Calculated properties

formula & space group & case & functional & remark & result \\
\hline
hydroxylated monoclinic HfO2 (-111) facet with 2.3 terminal OH and 2.3 μ-OH groups per nm² & - & O atom (bonded to C) of intact adsorbed tricarbonyl(2,3-dimethylbutadiene)ruthenium, adsorbed at an areal density of 0.76/nm² & HSE06 ΔSCF on r²SCAN+rVV10 geometries & its lab check passed, but had no case like this & core-level O 1s binding energy (from the vacuum level of the adsorbate-free surface, calibrated to one measured line) 539.36 eV; core-level O 1s binding-energy shift (relative to the substrate's own line) 4.16 eV \\
unmodified copper (100) & - & ordered monolayer of the amine C8H19N (R-NH2 → RNH2*, R = octyl), 3.94 × 10¹⁴ molecules/cm², 1 per cell & BEEF-vdW on rev-vdW-DF2 geometries & not checked against measurements & reaction energy per molecule (from the uncoated surface and the gas, negative if favourable) -0.83 eV; work function of the uncoated surface 4.73 eV \\
monoclinic P21/c HfO2 with 6.25% cation-site La doping and 1.56% of O sites vacant for charge compensation & - & coherent with the (111) plane of the polar phase at +1% biaxial strain, in its own most stable orientation, one SQS supercell (Hf30La2O63) & r²SCAN+rVV10 & not checked against measurements & shortest edge of the pseudocubic cell 4.950 Å; middle edge of the pseudocubic cell 5.106 Å; longest edge of the pseudocubic cell 5.300 Å \\
bare TiN(100) versus amorphous SiO2 with 4.1 OH per nm² & - & initial uptake of RuO4 after the inhibitor CF3COOH (100 Pa; a layer with a one-molecule gap in each cell wherever it stays), p_precursor = 10 Pa & transition-state theory on r²SCAN+rVV10 (no better than guessing on published processes) & this method missed its lab check on sticking probabilities; first steps on ideal surfaces, not a film's selectivity; one patch of a glass that a learned potential made; the limits are for a further step that takes 1 s or no time; the slab has a lower form; this approach missed its lab check on selectivity; uptake on TiN(100) is rough & lower limit of log10 of the uptake rate on TiN(100) over that on SiO2 (150 °C) 11.3; lower limit of log10 of the uptake rate on TiN(100) over that on SiO2 (250 °C) 10.0; upper limit of log10 of the uptake rate on TiN(100) over that on SiO2 (150 °C) 23.4; upper limit of log10 of the uptake rate on TiN(100) over that on SiO2 (250 °C) 22.0 \\
copper dialuminide (CuAl2) & I4/mcm, no. 140 & unsupported (110) film with a thickness of 0.57 nm, made, 5 atomic layers, Al termination on both faces, as-cut d12 = 1.35 Å to the subsurface Al layer, ordered N overlayer on the top face, coverage 4.9 atoms nm⁻², T = 300 K, I ∥ [001], atomic-sphere projection & r²SCAN & - & share of the ballistic conductance (on the adsorbed N) 11.5 %; share of the ballistic conductance (layer 1 from the top, Al) 15.8 %; share of the ballistic conductance (layer 2 from the top, Al) 4.6 %; share of the ballistic conductance (layer 3 from the top, Cu) 40.4 %; share of the ballistic conductance (layer 4 from the top, Al) 8.2 %; share of the ballistic conductance (layer 5 from the top, Al) 19.6 % \\
amorphous multicomponent oxide with In, Ga and Zn cations in a mole ratio of 2:2:1 & - & In atom (bonded to 5 O at 2.03 to 2.29 Å), defect-free quenched configuration #5 & r²SCAN & such values missed their lab check, which had only other elements; a learned potential made the glass & quadrupole coupling C_Q of ¹¹⁵In -267 MHz; field-gradient asymmetry η 0.88 \\
bare TiN(100) & - & tetrakis(ethylmethylamido)hafnium adsorbed, 1.16 nm² cell & r²SCAN+rVV10 & not checked against measurements; crowded by its periodic images & molecular adsorption energy (negative if bound) -2.88 eV \\
gas-phase dissociation CoCp(C2H4)2 → Co(C2H4)2 + Cp & - & - & B2GP-PLYP-D3(BJ)//ωB97X-D3(BJ) & not checked against measurements; the double hybrid and the other functionals disagree & bond dissociation energy at 0 K 4.77 eV \\
the gas-phase dissociation As(O)H → AsO + H & - & - & PBE0-D3(BJ)//ωB97X-D3(BJ) & not checked against measurements & bond dissociation energy at 0 K 2.41 eV \\
amorphous SiO2 surface bearing 4.1 OH groups per nm² & - & reaction O-[C4H12NSi]* + Hf(NMe2)4 → O-Hf(NMe2)3* + [C4H12NSi]NMe2 (Hf(NMe2)4 = tetrakis(dimethylamido)hafnium) at a full inhibitor layer of bis(dimethylamino)dimethylsilane (bound by SiMe2(NMe2)2 + H* → SiC4H12N* + C2H7N; 2.1 per nm²), surface cell area 1.45 nm² & r²SCAN+rVV10 & one patch of a glass that a learned potential made; the slab has a lower form & Bader charge of the reacting O atom at the transition state -1.68 e; Bader charge of the reacting Si atom at the transition state 3.04 e; Bader charge of the reacting Hf atom at the transition state 2.44 e; Bader charge of the reacting N atom at the transition state -1.25 e \\
aqueous Si–N bond cleavage in Si(NH2)F2-N(SiH3)2 (Si3N4 cluster model) by H2O with the assistance of H3PO4 & - & 3 additional explicit H₂O, etchant at 1 mol L⁻¹, associative reaction path & LC-ωPBE-D3(BJ)/SMD//B3LYP-D4 & this method missed its lab check & Gibbs energy of the fourth intermediate relative to the separated reactants (adduct, 25 °C) -24.8 kJ/mol; Gibbs energy of the fifth transition state relative to the separated reactants (H transfer, 25 °C) 11.0 kJ/mol; Gibbs energy of the fifth intermediate relative to the separated reactants (adduct, 25 °C) -14.9 kJ/mol; Gibbs energy of the sixth transition state relative to the separated reactants (Si-N breaks, 25 °C) 20.5 kJ/mol; Gibbs energy of the product complex relative to the separated reactants (25 °C) -51.4 kJ/mol \\
SiH3N(CH3)2 adsorbed on Si-terminated TiSi2(111) (Strukturbericht C54) & - & - & r²SCAN+rVV10//rev-vdW-DF2 & the same calculation in rev-vdW-DF2 missed its lab check on binding energies; some starts fell apart, so it may be short-lived & harmonic free energy of adsorption at 10 Pa (200 °C) 0.27 eV; harmonic free energy of adsorption at 10 Pa (300 °C) 0.55 eV; harmonic free energy of adsorption at 10 Pa (400 °C) 0.83 eV \\
the gas-phase ion-pair formation e⁻ + SiMe2Et → SiMe2⁻ + C2H5⁺ + e⁻ & - & - & PBE0-D3(BJ)//ωB97X-D3(BJ) & not checked against measurements & thermochemical threshold energy at 0 K 10.24 eV \\
4H-SiC with a nitrided SiO2 dielectric on its polar faces & - & C atom (bonded to 1 C at 1.65 Å and 3 Si at 1.92 to 1.93 Å; bonded to the added C; 6.3 Å into the 4H-SiC from the interface at the Si face (0001) of 4H-SiC) at C on Si's site (charge 0; 5.8 Å into the 4H-SiC from the interface at the Si face (0001) of 4H-SiC) in a stack & r²SCAN ΔSCF on HSE06 geometries & atoms' shifts narrowly missed their lab check; one small model of the interface & core-level C 1s binding-energy shift (relative to the same atom without the defect) 0.66 eV \\
amorphous multicomponent oxide with In, Ga and Zn cations in a mole ratio of 1:1:2 & - & O atom (bonded to 1 Ga and 3 Zn; 3.92 Å from the defect) at interstitial H (charge +1; as a hydroxyl; nearest metals Ga at 2.3 Å, Zn at 2.4 Å, Zn at 2.5 Å, Zn at 2.6 Å and In at 3.1 Å) & LAK on r²SCAN geometries & such values missed their lab check; a learned potential made the glass & quadrupole coupling C_Q of ¹⁷O 2.94 MHz \\
the reaction COOH* → CO* + OH* on Co(0001) & - & - & rev-vdW-DF2 & this method missed its lab check; the saddle is mainly another motion than the bond's breaking & activation barrier from the adsorbed reactant 0.37 eV \\
O interstitial in amorphous In-Ga-Zn-O (In:Ga:Zn = 3:1:1) & - & at a site where it rests at charge 0 as a peroxide ion, with O bonded to Zn at 2.00 Å, In at 2.19 Å, In at 2.21 Å, and O bonded to In at 2.33 Å, In at 2.42 Å, Zn at 2.50 Å, In at 2.55 Å & HSE & a learned potential made the glass; not checked against measurements, and a related check on crystals missed; the RPA puts such levels lower in energy; one site in one model & transition level below conduction band (0/-2) 0.72 eV \\
N_O in amorphous In-Zn oxide (In:Zn = 1:1) & - & O site originally coordinated by three Zn at 1.92, 1.96 and 2.04 Å and one In at 2.21 Å & HSE & a learned potential made the glass; not checked against measurements, and a related check on crystals missed; a single hole may be bound too weakly; one site in one model; includes a lasting rearrangement of the glass & effective correlation energy U -0.58 eV \\
gas-phase reaction Pt(MeCp)Me3 + H2 → PtHMe3 + MeCpH & - & - & PBE0-D3(BJ) & - & magnitude of the transition state's imaginary frequency 1309 cm-1; H-H distance in the transition state (breaking bond) 1.102 Å; Pt-C distance in the transition state (breaking bond) 3.276 Å; C-H distance in the transition state (forming bond) 1.362 Å; Pt-H distance in the transition state (forming bond) 1.740 Å \\
gas-phase dissociation Mo(O)HCl⁺ (rearranged) → MoHCl⁺ (rearranged) + O & - & - & ωB97M-V//ωB97X-D3(BJ) & not checked against measurements & dissociation energy at 0 K 6.10 eV \\
Cl-terminated Si(100)-(2×1) (one Cl per dimer atom) & - & C atom (in C4H10AlO; bonded to 3 H and C; one of 2 alike) of reacted AlMe2(OiPr) (split into C4H10AlClO (with Cl from the slab, with no bond to the surface) and CH3 (on Si)), adsorbed at an areal density of 0.85/nm² & r²SCAN ΔSCF on r²SCAN+rVV10 geometries & not checked against measurements; other products may be lower & core-level C 1s binding-energy shift (relative to C bonded to 3 H and C in gaseous AlMe2(OiPr)) -0.86 eV; initial-state part of the C 1s shift (relative to C bonded to 3 H and C in gaseous AlMe2(OiPr)) 0.22 eV; final-state (screening) part of the C 1s shift (relative to C bonded to 3 H and C in gaseous AlMe2(OiPr)) -1.08 eV \\
CoSi2 & Fm-3m & fluorite-type structure, in tension along [221], other stresses relaxed & GGA-PBEsol & the same calculation in r2SCAN missed its lab check; the functionals may not fail in the same way & ideal tensile strength (first peak of the true stress) 31.4 GPa \\
amorphous multicomponent oxide with In, Ga and Zn cations in a mole ratio of 3:2:1 & - & In atom (neighbours O at 2.06, 2.07, 2.10, 2.10 and 2.48 Å; nearest metal Ga at 3.02 Å; 2.33 Å from the defect) at an O vacancy (charge +1; the missing O was bonded to 3 In and 1 Ga; nearest metals Ga at 1.5 Å, In at 1.9 Å, In at 2.3 Å, In at 2.9 Å and Ga at 3.7 Å) & HSE06 on r²SCAN geometries & a learned potential made the glass; this form is never the stable one in HSE06 & net s spin on the atom (in its PAW sphere) -0.001 electrons; net p spin on the atom (in its PAW sphere) 0.000 electrons; net d spin on the atom (in its PAW sphere) 0.003 electrons \\
Cl-passivated Si0.5Ge0.5(001)-(2×1) strained to the Si lattice constant (−2.0%) & - & reaction SiH4(g) + Cl* → H* + SiH3Cl(g) (exchange with a surface group; the two bonds swap partners) at a surface Si atom, 2.36 nm² supercell & transition-state theory on r²SCAN+rVV10 & not checked against measurements; one random arrangement of the alloy & log10 of the rate of crossing the barrier in s⁻¹ (from the gas at 1 Torr, per free site, 400 °C) -7.8; log10 of the rate of crossing the barrier in s⁻¹ (from the gas at 1 Torr, per free site, 600 °C) -5.3; log10 of the rate of crossing the barrier in s⁻¹ (from the gas at 1 Torr, per free site, 800 °C) -3.7; log10 of the rate of crossing the barrier in s⁻¹ (from the gas at 1 Torr, per free site, 1000 °C) -2.5 \\
L12-Al3Sc(111)/N (8.1 nm⁻²)/L12-Al3Sc(111) stack & - & bottom-to-top order, close-packed directions parallel, both leads aligned & r²SCAN & an idealized interface; a lower structure may exist & net Bader charge per area of the N -20.7 e/nm² \\
tungsten (W) & Im-3m, no. 229 & unsupported (110) film with a thickness of 4.04 nm, made, d = 18 ML, current parallel to [001], T = 300 K & RPBE on rescaled r²SCAN geometries & not checked against measurements & ballistic conductance per width (Fermi level shifted by -0.2 eV) 47.3 G₀/nm; ballistic conductance per width (Fermi level shifted by -0.1 eV) 47.5 G₀/nm; ballistic conductance per width (Fermi level shifted by +0.1 eV) 53.1 G₀/nm; ballistic conductance per width (Fermi level shifted by +0.2 eV) 58.5 G₀/nm \\
the reaction Ru(chd)(CO)3(g) + SiHCl3(g) → RuSi(s) + C6H6(g) + 3 CO(g) + 3 HCl(g) & - & chd: 1,3-cyclohexadiene & rev-vdW-DF2 & this method missed its lab check, putting depositions too far uphill & electronic reaction energy 3.63 eV; reaction free energy with each gas at 1 bar (200 °C) -0.08 eV; reaction free energy with each gas at 1 bar (300 °C) -0.77 eV; reaction free energy with each gas at 1 bar (400 °C) -1.45 eV \\
the reaction CH3C(O)CC(CH3)O* → CH3CCC(CH3)O* + O* on Al/Ni-terminated NiAl(110) & - & - & harmonic transition-state theory on RPBE//rev-vdW-DF2 & - & log10 of the forward rate constant in s⁻¹ (200 °C) 2.7; log10 of the forward rate constant in s⁻¹ (300 °C) 4.4; log10 of the forward rate constant in s⁻¹ (400 °C) 5.6; log10 of the backward rate constant in s⁻¹ (300 °C, per site at unit coverages) 4.5 \\
Se-substitutional F in freestanding ML 1T-HfSe2 & - & - & rev-vdW-DF2 & - & most stable charge with Fermi level in mid gap 1 e \\
gaseous MnMe2 & - & name: dimethylmanganese & binary-encounter-Bethe (BEB) theory on Hartree-Fock orbitals with an ωB97M-V threshold & not checked against measurements; its ionization threshold is unsure; Hartree-Fock's electronic state may differ from DFT's & electron-impact ionization rate coefficient (Maxwellian electrons, kT = 2 eV) 3.2e-16 m³/s; electron-impact ionization rate coefficient (Maxwellian electrons, kT = 3 eV) 2.4e-15 m³/s; electron-impact ionization rate coefficient (Maxwellian electrons, kT = 5 eV) 1.5e-14 m³/s; electron-impact ionization rate coefficient (Maxwellian electrons, kT = 10 eV) 7.2e-14 m³/s \\
amorphous In-Zn oxide (In:Zn = 5:1) & - & In atom (bonded to 6 O; 3.28 Å from the defect) at interstitial H (charge -1; as H on metal; nearest metals In at 1.8 Å, In at 2.6 Å, In at 2.7 Å, In at 3.0 Å and In at 3.1 Å) & HSE06 on r²SCAN geometries & such values missed their lab check, which had only other elements; a learned potential made the glass; usually not the lowest form at this charge & quadrupole coupling C_Q of ¹¹⁵In 356 MHz \\
Ru_1 on clean AlN(10-10) & - & - & GGA-PBEsol & the same calculation in r2SCAN+rVV10 missed its lab check on metal adatoms; functionals disagree on its spin & adsorption energy from the free atom (negative if bound) -3.997 eV \\